Computed values

crystal & space group & case & functional & remark & result & experiment \\
\hline
(10-10) Ge₃Sn surface & P-3m1 & 3.6 Å film with H-terminated surfaces & HSE & - & CBM depth below vacuum 3.24 eV & - \\
Sc₃AlN₄ & C2/m & Vac_{Al} (q = 0), 32-atom supercell, referenced to the pure elements & WC & doubtful: it includes the strain energy of another functional's geometry & defect formation enthalpy ΔHf 7.81 eV & - \\
Sn₂ZrPtS₄Se₄ & - & Sn_{Se} (q = 0) (next to 1 Pt and 2 Sn) in a sheet, 36-atom simulation cell & r²SCAN & - & calculated largest spacing between adjacent energy levels near the Fermi level 0.698 eV; calculated occupied-unoccupied gap 0.698 eV & - \\
Pb12S10TeSe & C2/m & - & PET-MAD-S 1.6 (machine-learned potential) & - & Hill shear modulus 25.84 GPa; polycrystalline Young's modulus (Hill) 66.76 GPa; Γ-point frequency of the computational cell's topmost phonon branch 222.7 cm-1; ΔE_mix vs. P2/m Pb₆S₅Se and P2/m Pb₆S₅Te 1.019 meV/atom & - \\
WMoS₃Te & P3m1 & - & rSCAN & - & calculated largest spacing between adjacent energy levels near the Fermi level 0.603 eV; calculated occupied-unoccupied gap 0.603 eV & - \\
wurtzite magnesium oxide & P6₃mc & Vac_{Mg} (q = 0), supercell size: 36 atoms, chemical potential limit: Mg-rich & GGA-PBEsol & - & defect formation enthalpy ΔHf 8.92 eV & - \\
(100) Ga₅P₂As₃ surface & Imm2 & t_film = 5.9 Å & PBEsol+D3 & - & IP 5.23 eV & - \\
Ag₅SnPbO₆ & P312 & - & GGA-PBE & - & near-Fermi-level density of states (DOS, window half-width ≈ 0.4 eV) 0.126 states/eV per atom & - \\
(110) half-Heusler ZrPtSn surface & - & t_film = 9.1 Å & r2SCAN+D3(BJ) & - & electron work function 4.08 eV & - \\
W3Mo & Cmmm & (010) surface, 8.9 Å film & LDA & - & mean nearest-neighbour distance 2.654 Å; slab thickness between the outermost nuclei 6.534 Å; minimum distance between any two atoms 2.641 Å & - \\
Pd & Fm-3m & neutral Pd interstitial, 27-atom cell & GGA-PBEsol & doubtful & near-Fermi-level density of states (DOS, window half-width ≈ 0.4 eV) 1.483 states/eV per atom & - \\
Ge₃C & R3m & P_{Ge} (site 9 of 12), 2.78% P substitution & GFN1-xTB (tight binding) & - & near-Fermi-level density of states (DOS, window half-width ≈ 0.4 eV) 0.170 states/eV per atom & - \\
TlCl & Fm-3m & (001) surface, 9.8 Å film & GGA-PBEsol & - & CBM depth below vacuum 2.88 eV & - \\
W2GeSi3 & Amm2 & (010) surface, 4.6 Å film & r²SCAN & - & electron work function 4.55 eV & - \\
wurtzite cadmium selenide & P6₃mc & - & HSEsol & - & calculated largest spacing between adjacent energy levels near the Fermi level 1.433 eV; calculated occupied-unoccupied gap 1.433 eV & band gap 1.74 eV (300 K) \\
BaSrTiSnO6 & I-4 & - & r²SCAN & - & enthalpy of formation -2.94 eV per atom & - \\